Calculated properties

GaIn2As3 (Cmc2_1, orthorhombic) | DFT-HSE06 | computed band gap: 0.5 eV
GaS2 (P-1, triclinic), ultrathin sheet, 3-layer stack | r²SCAN+D3(BJ) | electron affinity: 3.8 eV
Sc6WO12 (R-3), Na substituting for Sc, 16.7% Na | DD-r²SCANH | computed gap between filled and empty levels: 2.485 eV | net spin moment of the cell: 2 μB | largest spin moment on one atom: 0.675 μB
Sr4FeSbO8 (Cmmm) | DFT-HSE06 (remark: not the ground state) | computed widest gap near the Fermi level: 3.220 eV | computed gap between filled and empty levels: 3.220 eV | largest spin moment on one atom: 4.159 μB
GaIn3Sc2N6 (P3m1, trigonal), mercury replacing indium (site 1 of 3), on 1 of 9 sublattice sites | DFT (LDA) | computed widest gap near the Fermi level: 1.083 eV | computed gap between filled and empty levels: 0.000 eV
Cd3ZnMg4S8 (P1, triclinic) | DFT-r2SCAN | formation energy: -1.2 eV per atom
CuAu-type IrNb, tungsten replacing iridium, on 1 of 16 sublattice sites | r²SCAN+SOC (remark: doubtful: it includes the strain energy of another functional's geometry) | substitution energy: 2.0 eV
Sc4SbTeSe2 (P2/m, monoclinic) | DFT-r2SCAN | volume: 23 Å³ per atom
Sr2Ga2Ge (C2/m) | vdW-DF-cx | density of states within about 0.2 eV of the Fermi level: 0.366 states/eV per atom
Ni4Al (Imma), (001) surface, 5.9 Å film | DFT-HSE06 (remark: doubtful: it includes the strain energy of another functional's geometry) | surface energy: 1.4 J/m²
VCaGe3 (P6_3/mmc, hexagonal) | DFT-r2SCAN | computed band gap: 0.0 eV
Ba2PbF6 (Immm), (100) surface, 4.3 Å film | DFT-HSE06 | computed band gap: 6.3 eV
Ga3InTeSe3 (P1, triclinic), phosphorus replacing selenium (site 6 of 6), on 1 of 12 sublattice sites | BEEF-vdW (remark: doubtful: the moment doesn't fit the electron count, so bands are partly filled on this k-mesh) | net spin moment of the cell: 0.555 μB | largest spin moment on one atom: 0.048 μB
InTiHfN (P-3m1, trigonal), neutral titanium-on-indium antisite, 32-atom cell, chemical potentials of the pure elements | N12 (remark: doubtful: it includes the strain energy of another functional's geometry) | formation energy: 1.0 eV
Cs3AuGe4 (Pmmn), (100) surface, 10.7 Å film | DFT-HSE06 | mean distance to the nearest neighbour: 2.912 Å | distance between the film's outermost nuclei: 9.990 Å | shortest distance between two atoms: 2.539 Å
CdZn4O5 (I-4), (100) surface, 11.0 Å film | optPBE-vdW | electron affinity: 5.3 eV
Pt3SnS4Se4 (Cm, monoclinic) | PET-OMat-S+D3(BJ) (machine-learned potential) | formation energy: -0.4 eV per atom
ZnTi2N MAX phase | HISS | density of states within about 0.4 eV of the Fermi level: 0.321 states/eV per atom
Ga3Pd2NiMg3 (P-62m, hexagonal) | DFT-r2SCAN | volume: 16 Å³ per atom
YTaAl (P4/nmm), (100) surface, 8.1 Å film | HSE12 (remark: doubtful: it includes the strain energy of another functional's geometry) | surface energy: 1.8 J/m²
B5P2AsSb2 (C2, monoclinic), (100) surface plane, 3.8 Å thick film | DFT-r2SCAN | surface energy: 1.6 J/m²
Ga2In3P2As3 (Cm, monoclinic), (010) surface plane, 6.2 Å thick film | DFT (LDA) | ionization potential: 5.2 eV
MnCoPtAl (F-43m), (110) surface, 6.3 Å film | DFT-PBEsol (remark: doubtful) | spin polarisation near the Fermi level: -13.19 %
Zr2Sc6O (C2/m, monoclinic), (100) surface plane, 11.6 Å thick film | DFT-HSE06 (remark: doubtful: it includes the strain energy of another functional's geometry) | surface energy: 1.4 J/m²